At the rVV10 level, 2H-tantalum disulfide (+2.4% uniaxial strain along [1-100], other dimensions held) shows a D(E) averaged from about 0.2 eV below to about 0.2 eV above E_F of 0.861 states/eV per atom, a strain energy of 6.710 meV atom⁻¹ and an applied uniaxial stress (σ > 0 for tension) of 4.271 GPa. According to GGA-PBEsol, tetragonal calcium tungstate has an incompressibility of 82 GPa. In the lab, it shows a bulk modulus of 78 GPa. According to r²SCAN, monoclinic Ni2GaS3 (#8) has a formation enthalpy of -0.59 eV/atom. According to DFT-LDA, monoclinic TiW2TaC4 (#10) (remark: doubtful: it includes the strain energy of another functional's geometry) has a formation enthalpy of -0.38 eV/atom. According to HSE06+D3, CBrN (Pmmn) (at 1.5 GPa) has a minimum optical phonon frequency ω_min at the Γ point (imaginary modes negative) of 54.48 cm-1. At the MACE-MPA-0 (machine-learned potential) level, rhombohedral CsTiS2 (#160) shows an incompressibility of 48 GPa. According to SevenNet-l3i5 (machine-learned potential), Zr4GaSnC2 (P-6m2) (remark: without LO-TO splitting) has a highest phonon wavenumber at q = 0 (without LO–TO splitting) of 502 cm-1. According to HSE06+D3, triclinic C8H16N2O8S2 (#2) (at 1.5 GPa) has a distance from H to its farthest first-shell neighbor of 1.335 angstrom and a change in cell volume of -5.707 %. According to GGA-PBEsol, Y2ScIrIn3Sn2 (Amm2) has a formation enthalpy of -0.65 eV/atom. At the TASK level, monoclinic C6H8N2 (#14) shows a theoretical minimum vertical band gap of 3.312 eV. At the r²SCAN level, tetragonal SrLaRu2Ge2 (#99) shows a formation enthalpy of -0.63 eV/atom. According to r²SCAN, tetragonal AgTlSiSe4 (#82) has a formation enthalpy of -0.37 eV/atom. At the MS-B86bl level, orthorhombic SrMn2N3 (#63) shows a D(E) averaged from about 0.4 eV below to about 0.4 eV above E_F of 0.553 states/eV per atom. At the r²SCAN+rVV10 level, orthorhombic C6H6O7 (#19) (at 1 GPa) (remark: doubtful) shows a hole effective mass (harmonic mean over directions) of 7.440 m0. At the r²SCAN+rVV10 level, triclinic C5H9Br4Hg2NO2 (#1) (remark: doubtful: it includes the strain energy of another functional's geometry) shows a formation enthalpy of -0.50 eV/atom. At the HSE level, YTlSe2 (R-3m) (on the lattice of ScTlSe2) shows a theoretical VBM–CBM gap of 1.42 eV.